Relaxed structures from a DFT study of Ti on Hf's site at the coherent twin boundary through the cations on (111) in HfN (Fm-3m)

They can include metastable forms and reference structures, such as a clean host or a free molecule. Learned potentials proposed many of the starting structures, and made any amorphous part.

A guest at one site (Hf125N126Ti), relaxed in r2SCAN:
252
Lattice="9.6 0 0 -4.8 8.3139 0 0 0 36.7369" pbc="T T T"
Ti 1.6 0.924 1.242
Hf 4.767 0.924 1.249
Hf 8.033 0.924 1.249
Hf 0.017 3.666 1.249
Hf 3.183 3.666 1.249
Hf -1.617 6.495 1.249
Hf 1.6 6.466 1.239
Hf 4.817 6.495 1.249
Hf 6.4 3.695 1.262
N 0.009 1.842 2.541
N 3.191 1.842 2.541
N 6.4 1.835 2.525
N -1.589 4.625 2.525
N 1.6 4.623 2.543
N 4.789 4.625 2.525
N -3.2 7.4 2.541
N 0.003 7.388 2.543
N 3.197 7.388 2.543
Hf 0.012 0.007 3.817
Hf 3.188 0.007 3.817
Hf 6.4 0.011 3.845
Hf 1.6 2.758 3.817
Hf -0.01 5.537 3.845
Hf 3.21 5.537 3.845
Hf 4.818 2.782 3.851
Hf 7.982 2.782 3.851
Hf 6.4 5.522 3.851
N 1.6 0.924 5.17
N 4.785 0.916 5.169
N 8.015 0.916 5.169
N 0.014 3.686 5.169
N 3.186 3.686 5.169
N 6.4 3.695 5.18
N -1.6 6.483 5.169
N 1.6 6.466 5.166
N 4.8 6.483 5.169
Hf -0.005 1.851 6.467
Hf 3.205 1.851 6.467
Hf 6.4 1.854 6.454
Hf -1.606 4.616 6.454
Hf 1.6 4.623 6.473
Hf 4.806 4.616 6.454
Hf -3.2 7.384 6.467
Hf 0.004 7.388 6.473
Hf 3.196 7.388 6.473
N 0.001 0.001 7.72
N 3.199 0.001 7.72
N 6.4 0.005 7.723
N 1.6 2.77 7.72
N 4.802 2.772 7.728
N 7.998 2.772 7.728
N -0.005 5.54 7.723
N 3.205 5.54 7.723
N 6.4 5.541 7.728
Hf 1.6 0.924 9.115
Hf 4.8 0.924 9.115
Hf 8 0.924 9.115
Hf 0 3.695 9.115
Hf 3.2 3.695 9.115
Hf 6.4 3.695 9.116
Hf -1.601 6.466 9.115
Hf 1.6 6.466 9.116
Hf 4.801 6.466 9.115
N 3.201 -0.001 10.506
N 9.599 -0.001 10.506
N -1.599 2.771 10.507
N 1.6 2.773 10.506
N 4.799 2.771 10.507
N -3.2 5.544 10.507
N 0.002 5.544 10.507
N 3.198 5.544 10.507
N 1.6 8.312 10.507
Hf 0 1.847 11.768
Hf 3.2 1.847 11.768
Hf 6.4 1.848 11.766
Hf -1.6 4.619 11.766
Hf 1.6 4.619 11.771
Hf 4.8 4.619 11.766
Hf -3.2 7.39 11.768
Hf 0 7.39 11.771
Hf 3.2 7.39 11.771
N 1.6 0.924 13.06
N 4.801 0.925 13.06
N 7.999 0.925 13.06
N -0.001 3.695 13.06
N 3.201 3.695 13.06
N 6.4 3.695 13.062
N -1.6 6.465 13.06
N 1.6 6.466 13.06
N 4.8 6.465 13.06
Hf 0 0 14.391
Hf 3.2 0 14.391
Hf 6.4 -0.001 14.393
Hf -1.599 2.771 14.393
Hf 1.6 2.771 14.391
Hf 4.799 2.771 14.393
Hf -3.2 5.544 14.393
Hf 0.001 5.543 14.393
Hf 3.199 5.543 14.393
N 0.001 1.847 15.699
N 3.199 1.847 15.699
N 6.4 1.848 15.698
N -1.6 4.619 15.698
N 1.6 4.617 15.699
N 4.8 4.619 15.698
N -3.2 7.391 15.699
N -0.001 7.391 15.699
N 3.201 7.391 15.699
Hf 1.6 0.924 16.996
Hf 4.801 0.924 16.996
Hf 7.999 0.924 16.996
Hf -0.001 3.696 16.996
Hf 3.201 3.696 16.996
Hf 6.4 3.695 16.995
Hf -1.599 6.465 16.996
Hf 1.6 6.466 16.995
Hf 4.799 6.465 16.996
N 0 0 18.305
N 3.2 0 18.305
N 6.4 -0.001 18.307
N -1.6 2.771 18.306
N 1.6 2.771 18.305
N 4.8 2.771 18.306
N -3.2 5.543 18.306
N 0.001 5.543 18.307
N 3.199 5.543 18.307
Hf 0.001 1.847 19.617
Hf 3.199 1.847 19.617
Hf 6.4 1.848 19.617
Hf -1.601 4.618 19.617
Hf 1.6 4.617 19.617
Hf 4.801 4.618 19.617
Hf -3.2 7.391 19.617
Hf -0.001 7.391 19.617
Hf 3.201 7.391 19.617
N 1.6 0.924 20.915
N 4.801 0.924 20.914
N 7.999 0.924 20.914
N -0.001 3.696 20.914
N 3.201 3.696 20.914
N 6.4 3.695 20.915
N -1.6 6.466 20.914
N 1.6 6.466 20.912
N 4.8 6.466 20.914
Hf -0.001 0 22.22
Hf 3.201 0 22.22
Hf -1.599 2.771 22.22
Hf 1.6 2.772 22.22
Hf 4.799 2.771 22.22
Hf -3.2 5.544 22.22
Hf 0.001 5.543 22.221
Hf 3.199 5.543 22.221
Hf 1.6 8.313 22.221
N 0 1.848 23.552
N 3.2 1.848 23.552
N 6.4 1.849 23.551
N -1.601 4.618 23.551
N 1.6 4.618 23.553
N 4.801 4.618 23.551
N -3.2 7.39 23.552
N -0.001 7.391 23.553
N 3.201 7.391 23.553
Hf 1.6 0.924 24.842
Hf 4.8 0.924 24.844
Hf 8 0.924 24.844
Hf 0 3.695 24.844
Hf 3.2 3.695 24.844
Hf 6.4 3.695 24.847
Hf -1.6 6.466 24.844
Hf 1.6 6.466 24.843
Hf 4.8 6.466 24.844
N 0 0 26.106
N 3.2 0 26.106
N -1.599 2.771 26.105
N 1.6 2.771 26.106
N 4.799 2.771 26.105
N -3.2 5.544 26.105
N 0.001 5.543 26.106
N 3.199 5.543 26.106
N 1.6 8.313 26.106
Hf 0 1.848 27.497
Hf 3.2 1.848 27.497
Hf 6.4 1.848 27.497
Hf -1.6 4.619 27.497
Hf 1.6 4.619 27.497
Hf 4.8 4.619 27.497
Hf -3.2 7.39 27.497
Hf 0 7.39 27.497
Hf 3.2 7.39 27.497
N 6.4 0.001 28.89
N 1.6 2.774 28.889
N 4.803 2.773 28.885
N 7.997 2.773 28.885
N -0.001 5.542 28.89
N 3.201 5.542 28.89
N 6.4 5.539 28.885
N -1.598 8.313 28.889
N 4.798 8.313 28.889
Hf 1.6 0.924 30.142
Hf 4.799 0.929 30.148
Hf 8.001 0.929 30.148
Hf -0.004 3.691 30.148
Hf 3.204 3.691 30.148
Hf -1.605 6.465 30.148
Hf 1.6 6.466 30.141
Hf 4.805 6.465 30.148
Hf 6.4 3.695 30.161
N 0.002 1.846 31.445
N 3.198 1.846 31.445
N 6.4 1.836 31.439
N -1.59 4.625 31.439
N 1.6 4.624 31.44
N 4.79 4.625 31.439
N -3.2 7.393 31.445
N 0.005 7.387 31.44
N 3.195 7.387 31.44
Hf -0.001 0 32.773
Hf 3.201 0 32.773
Hf 6.4 0.004 32.778
Hf 1.6 2.772 32.773
Hf 4.809 2.777 32.77
Hf 7.991 2.777 32.77
Hf -0.004 5.54 32.778
Hf 3.204 5.54 32.778
Hf 6.4 5.532 32.77
N 1.6 0.924 34.079
N 4.789 0.928 34.08
N 8.012 0.928 34.08
N 0.002 3.683 34.08
N 3.198 3.683 34.08
N 6.4 3.695 34.09
N -1.609 6.474 34.08
N 1.6 6.466 34.068
N 4.809 6.474 34.08
Hf 0.014 1.839 35.396
Hf 3.186 1.839 35.396
Hf 6.4 1.84 35.366
Hf -1.593 4.623 35.366
Hf 1.6 4.629 35.365
Hf 4.793 4.623 35.366
Hf -3.2 7.406 35.396
Hf 0.009 7.385 35.365
Hf 3.191 7.385 35.365
N 0.005 0.003 36.681
N 3.195 0.003 36.681
N 6.4 0.009 36.69
N 1.6 2.765 36.681
N 4.804 2.774 36.68
N 7.996 2.774 36.68
N -0.008 5.538 36.69
N 3.208 5.538 36.69
N 6.4 5.538 36.68
